Formula & System & Method & Remark & Result \\
\hline
amorphous-phase Zr$_2$Al$_2$O$_7$ & reaction Zr-O + NH3 → Zr-NH2 + H-O of one molecule with one Zr-O bond, one reaction site selected for a low transition state, bond length 2.17 Å, 7 O on the attacked Zr, 1 Al and 2 Zr on the leaving O, angles to that bond at O of 99° and 138° & r2SCAN+rVV10 & a learned potential made the glass; rough, as the saddle's unstable mode wasn't resolved; the attacked bond doesn't fully break & ΔE$_{ZPE}$ at the TS (vs. free gas + empty glass) 0.02 eV \\
H$_{12}$Si$_{108}$ model of a-Si:H with 10% H & reaction Si-Si + HCl → Si-Cl + H-Si of one molecule with one Si-Si bond, one typical bond, r = 2.41 Å, CN = 4 for the attacked Si and 4 for the leaving Si, all neighbors Si, leaving-atom angles to the bond 90°/107°/118° & r2SCAN+rVV10 & a learned potential made the glass; other bonds change too; some cells of the glass have a lower form; the highest of 2 saddles & ΔE$_{ZPE}$ at the TS (vs. free gas + empty glass) -0.07 eV \\
Si$_{52}$N$_{56}$H$_{16}$ supercell representing Si-rich amorphous SiN:H with 13 at% H & reaction Si-N + HBr → Si-Br + H-N of one molecule with one Si-N bond, local geometry of one bond chosen for a low-lying saddle point: length 1.78 Å, target Si attached to 3 N and 1 Si, departing N attached to 3 Si at 103° and 113° relative to the bond & r2SCAN+rVV10 & the glass is a bond-switching model; the attacked bond doesn't fully break & ΔE$_{ZPE}$ at the TS (vs. free gas + empty glass) -0.01 eV; ZPE correction to the reaction energy (from the gas-phase molecule and pristine glass) 0.15 eV \\
Si(111) with one H on each top Si atom & etch step (*Si)SiBr3 + Br(g) → *Si• + SiBr4(g) (Br• breaking the last Si-Si back bond; once the site has reacted with 2 HBr), 1.15 nm² surface cell & r2SCAN+rVV10 & without the halogen atom's spin-orbit coupling & zero-point vibrational energy correction to the TS energy, with separated reactants as the zero of energy -0.01 eV; zero-point correction to the adsorption energy before reaction 0.01 eV; difference in zero-point vibrational energy between the separated products and the separated reactants 0.00 eV \\
amorphous-phase Si$_2$N$_2$O & reaction Si-O + CH3OH → Si-OCH3 + H-O of one molecule with one Si-O bond, scission of a representative 1.61 Å bond, with 3 O and 1 N around the attacked silicon and 2 Si subtending 114° at the leaving oxygen & r2SCAN+rVV10 & a learned potential made the glass; the attacked bond doesn't fully break & ΔE$_{ZPE}$ at the TS (vs. free gas + empty glass) 0.07 eV; ZPE correction to the reaction energy (from the gas-phase molecule and pristine glass) 0.13 eV \\
SiOCN (amorphous, 11 at% H, model formula Si$_{40}$O$_{40}$N$_{18}$C$_{10}$H$_{14}$) & reaction Si-C + HBr → Si-Br + H-C of one molecule with one Si-C bond, local environment of one typical 1.86 Å bond: 2 O, 1 N and 1 C around the attacked Si, 2 H and 2 Si around the departing C, with angles of 109°, 110° and 112° to the bond at the latter & r2SCAN+rVV10 & the glass is a bond-switching model; the highest of 2 saddles; a higher saddle may lie on the way & ΔE$_{ZPE}$ at the TS (vs. free gas + empty glass) 0.00 eV \\
hydroxylated (101) surface of α-cristobalite SiO$_2$, 4.9 OH nm⁻², all single silanols & reaction O-H* + Cr(acac)3 → O-Cr(acac)2* + Hacac (first ligand exchange), 1.63 nm² surface cell & r2SCAN+rVV10 & a structure isn't fully relaxed; the saddle may be that of another motion & ZPE correction to the apparent activation barrier, measured from the separated reactants -0.02 eV \\
amorphous GeSe & reaction Ge-Se + H2O → Ge-OH + H-Se of one molecule with one Ge-Se bond, at one 2.43 Å bond picked for a low transition state, with the attacked Ge bonded to 2 Se and 2 Ge, and the leaving Se to 2 Ge at an angle of 94° to the bond & r2SCAN+rVV10 & a learned potential made the glass; the highest of 2 saddles & ΔE$_{ZPE}$ at the TS (vs. free gas + empty glass) -0.06 eV \\